Computed values

elementary step Al(CH₃O)Cl* → AlCl* + CH₃O* on the Al-terminated D0₂₃-ZrAl₃(110) slab | harmonic transition-state theory on RPBE//rev-vdW-DF2 | base-10 logarithm of the forward reaction rate constant in s⁻¹ at 200 °C: 4.2 | base-10 logarithm of the forward reaction rate constant in s⁻¹ at 300 °C: 5.6 | base-10 logarithm of the forward reaction rate constant in s⁻¹ at 400 °C: 6.6 | log10 of the reverse rate constant in s⁻¹ at 300 °C, per site at unit coverages: 8.1
detachment of the chd ligand from Ru in adsorbed Ru(chd), leaving both Ru and chd adsorbed on Ru(101̄1), chd: 1,3-cyclohexadiene | harmonic transition-state theory on optB88-vdW//rev-vdW-DF2 (remark: the same calculation in rev-vdW-DF2 missed its lab check on barriers; an adsorbate's ring lies on the surface, and has nearly left its metal; DFT didn't follow the whole path) | base-10 logarithm of the forward reaction rate constant in s⁻¹ at 200 °C: -0.3 | base-10 logarithm of the forward reaction rate constant in s⁻¹ at 300 °C: 2.0 | base-10 logarithm of the forward reaction rate constant in s⁻¹ at 400 °C: 3.6
SiH₃OCH₃* dissociation to SiH₂OCH₃* + H* over Si-terminated HfSi(210) (lattice constants b < c < a) | harmonic transition-state theory on rev-vdW-DF2 (remark: this method missed its lab check on barriers) | base-10 logarithm of the forward reaction rate constant in s⁻¹ at 200 °C: 12.4 | base-10 logarithm of the forward reaction rate constant in s⁻¹ at 300 °C: 12.6 | base-10 logarithm of the forward reaction rate constant in s⁻¹ at 400 °C: 12.7 | log10 of the reverse rate constant in s⁻¹ at 300 °C, per site at unit coverages: 12.2 | reactive sticking coefficient at 300 °C (log10): 0.0
surface reaction CH₂CCH(CH₂)O(ads) + O(ads) → CH₂CH(O)CCH(ads) + OH(ads) on Rh(100) | harmonic transition-state theory on rev-vdW-DF2 (remark: this method missed its lab check on barriers; a lower path, on which other bonds change too, may exist) | common logarithm of the rate constant of the forward reaction in s⁻¹ per site, at 200 °C and unit coverages: 2.1 | common logarithm of the rate constant of the forward reaction in s⁻¹ per site, at 300 °C and unit coverages: 4.0 | common logarithm of the rate constant of the forward reaction in s⁻¹ per site, at 400 °C and unit coverages: 5.3 | log10 of the reverse rate constant in s⁻¹ at 300 °C, per site at unit coverages: 0.6
surface reaction AlH(CH₃)₂Cl_ads → Al(CH₃)₂Cl_ads + H_ads on RuAl(110), Al/Ru termination | harmonic transition-state theory on RPBE//rev-vdW-DF2 (remark: the saddle is mainly another motion than the bond's breaking; further bonds break past the saddle) | base-10 logarithm of the forward reaction rate constant in s⁻¹ at 200 °C: 12.7 | base-10 logarithm of the forward reaction rate constant in s⁻¹ at 300 °C: 12.7 | base-10 logarithm of the forward reaction rate constant in s⁻¹ at 400 °C: 12.7 | log10 of the reverse rate constant in s⁻¹ at 300 °C, per site at unit coverages: 7.2
HCOOH(ads) → HCOO(ads) + H(ads) on Ir(211) at a CO precoverage of 9.1 nm⁻², 1.09 nm² surface supercell | harmonic transition-state theory on r2SCAN+rVV10//rev-vdW-DF2 (remark: the same calculation in rev-vdW-DF2 missed its lab check on clean surfaces' barriers) | base-10 logarithm of the forward reaction rate constant in s⁻¹ at 200 °C: 10.1 | base-10 logarithm of the forward reaction rate constant in s⁻¹ at 300 °C: 10.6 | base-10 logarithm of the forward reaction rate constant in s⁻¹ at 400 °C: 11.0 | log10 of the reverse rate constant in s⁻¹ at 300 °C, per site at unit coverages: 3.8
the reaction MoO2Br2* + Zn* → MoO2Br* + ZnBr* on Mo(110) precovered with 14.3 Zn per nm², 1.12 nm² cell | harmonic transition-state theory on rev-vdW-DF2 (remark: this method missed its lab check on clean surfaces' barriers; may be too fast, as any rise to the separated fragments isn't counted) | common logarithm of the rate constant of the forward reaction in s⁻¹ per site, at 200 °C and unit coverages: 13.0 | common logarithm of the rate constant of the forward reaction in s⁻¹ per site, at 300 °C and unit coverages: 13.1 | common logarithm of the rate constant of the forward reaction in s⁻¹ per site, at 400 °C and unit coverages: 13.1
reaction HfH(cyclo[CCHCHCHCH])(NH)Cl* → HfH(NH)Cl* + cyclo[CCHCHCHCH]* on Hf/N-terminated HfN(100) | harmonic transition-state theory on RPBE//rev-vdW-DF2 (remark: the saddle has no imaginary mode on a rigid slab; an earlier saddle may be higher) | base-10 logarithm of the forward reaction rate constant in s⁻¹ at 200 °C: 0.6 | base-10 logarithm of the forward reaction rate constant in s⁻¹ at 300 °C: 2.7 | base-10 logarithm of the forward reaction rate constant in s⁻¹ at 400 °C: 4.2 | log10 of the reverse rate constant in s⁻¹ at 300 °C, per site at unit coverages: 10.6
reaction Co(EtCp)2* → Co(EtCp)* + (EtCp)* on Co(0001) | harmonic transition-state theory on RPBE//rev-vdW-DF2 (remark: the path may rise further; only an estimate, as no saddle converged; the reactant is unbound in this method, so this means little) | base-10 logarithm of the forward reaction rate constant in s⁻¹ at 200 °C: -7.1 | base-10 logarithm of the forward reaction rate constant in s⁻¹ at 300 °C: -3.6 | base-10 logarithm of the forward reaction rate constant in s⁻¹ at 400 °C: -1.2
reaction Ti(N(CH3)2)2Cl2* + H* → Ti(N(CH3)2)2Cl* + HCl* on Si/Ti-terminated Ti5Si3(0001) | harmonic transition-state theory on r2SCAN+rVV10//rev-vdW-DF2 (remark: the same calculation in rev-vdW-DF2 missed its lab check on barriers; run without spin, with rev-vdW-DF2's change with spin added; the program warned about an electronic state; the path's real top is probably higher; probably too high; only an estimate, as no saddle converged) | common logarithm of the rate constant of the forward reaction in s⁻¹ per site, at 200 °C and unit coverages: -17.2 | common logarithm of the rate constant of the forward reaction in s⁻¹ per site, at 300 °C and unit coverages: -11.4 | common logarithm of the rate constant of the forward reaction in s⁻¹ per site, at 400 °C and unit coverages: -7.3 | log10 of the reverse rate constant in s⁻¹ at 300 °C, per site at unit coverages: 8.7
elementary step C2* → 2C* on aluminum-terminated Ni₂Al₃(101̄1) | harmonic transition-state theory on RPBE//rev-vdW-DF2 (remark: the saddle has no imaginary mode on a rigid slab; a much lower path may exist) | base-10 logarithm of the forward reaction rate constant in s⁻¹ at 200 °C: -10.2 | base-10 logarithm of the forward reaction rate constant in s⁻¹ at 300 °C: -6.2 | base-10 logarithm of the forward reaction rate constant in s⁻¹ at 400 °C: -3.4 | log10 of the reverse rate constant in s⁻¹ at 300 °C, per site at unit coverages: -17.0
reaction Ni(iPr-amd)2* → Ni(CH3CH(CH3)NC(CH3)NC(CH3)CH3)(iPr-amd)* + H* on Al/Ni-terminated NiAl(110) precovered with 21.9 Ni per nm², 1.64 nm² cell, iPr-amd: N,N'-diisopropylacetamidinate | harmonic transition-state theory on r2SCAN+rVV10//rev-vdW-DF2 (remark: the same calculation in rev-vdW-DF2 missed its lab check on clean surfaces' barriers; may include the slab's own magnetism; the program warned about an electronic state; may be too fast, as any rise to the separated fragments isn't counted) | base-10 logarithm of the forward reaction rate constant in s⁻¹ at 200 °C: 0.7 | base-10 logarithm of the forward reaction rate constant in s⁻¹ at 300 °C: 2.8 | base-10 logarithm of the forward reaction rate constant in s⁻¹ at 400 °C: 4.3